Computed values

Q: What does GGA-PBE give for Ca₂ScVO₆ (calcium scandium vanadium oxide) (I4/m) (-2% biaxial strain in the (001) plane)?
A: The a-axis length is 5.336 Å, the unit-cell parameter c is 8.006 Å, the density is 3.963 g cm⁻³, the mean nearest-neighbour (NN) spacing is 2.004 Å, the minimum first-shell distance around O is 1.859 Å and the longest O–X distance (X = first-shell neighbor) is 2.084 Å.

Task: estimate the r²SCAN result for TiNbAlC (P-6m2) (+0.8% biaxial strain in the (0001) plane).
Answer: a-axis length 3.093 Å, unit-cell parameter c 13.80 Å, density 5.221 g cm⁻³, mean nearest-neighbour (NN) spacing 2.323 Å, minimum first-shell distance around Nb 2.200 Å and longest Nb–X distance (X = first-shell neighbor) 2.200 Å

Q: What does GGA-PBEsol give for TiTaAl4 (Imma) (-1.5% uniaxial strain along [010])?
A: The a-axis length is 3.947 Å, the lattice constant b is 3.874 Å, the unit-cell parameter c is 24.47 Å, the density is 5.979 g cm⁻³, the mean nearest-neighbour (NN) spacing is 2.702 Å and the minimum first-shell distance around Al is 2.689 Å.

Task: estimate the r2SCAN+D3(BJ) result for Sb4S3Se3 (P21/m) (+0.5% biaxial strain in the (001) plane).
Answer: a-axis length 11.41 Å, lattice constant b 3.930 Å, unit-cell parameter c 11.69 Å, density 5.195 g cm⁻³, mean nearest-neighbour (NN) spacing 2.563 Å and minimum first-shell distance around Sb 2.463 Å

Task: estimate the rev-vdW-DF2 result for ordered Sb₂Se₁.₅Te₁.₅ (C2/m).
Answer: a-axis length 20.21 Å, lattice constant b 4.186 Å, unit-cell parameter c 7.204 Å, density 6.062 g cm⁻³, mean nearest-neighbour (NN) spacing 2.903 Å and angle β between the conventional lattice vectors a and c 95.84 degrees

Q: What does rev-vdW-DF2 give for Ge2SSe (P21/m) (+3.6% biaxial strain in the (001) plane)?
A: The a-axis length is 4.514 Å, the lattice constant b is 3.929 Å, the unit-cell parameter c is 10.59 Å, the density is 4.531 g cm⁻³, the mean nearest-neighbour (NN) spacing is 2.496 Å and the minimum first-shell distance around Ge is 2.436 Å.

Q: What does PBE+D3(BJ) give for NbPBr (P-6m2)?
A: The a-axis length is 3.262 Å, the unit-cell parameter c is 12.57 Å, the density is 5.843 g cm⁻³, the mean nearest-neighbour (NN) spacing is 2.582 Å, the minimum first-shell distance around P is 2.513 Å and the longest P–X distance (X = first-shell neighbor) is 2.513 Å.

Task: estimate the PBE+U result for Sr₂CaCr₆O₁₂ (strontium calcium chromium oxide) (P-6).
Answer: a-axis length 9.399 Å and unit-cell parameter c 3.127 Å